MnSiO<sub>3</sub> clinopyroxene | revPBE | bulk elastic modulus 113 GPa; vs lab value: bulk modulus 102 GPa (clinopyroxene P21/c)
rock-salt CsH in Fm-3m | optB88-vdW | bulk elastic modulus 11 GPa; vs lab value: bulk modulus 8 GPa (NaCl structure)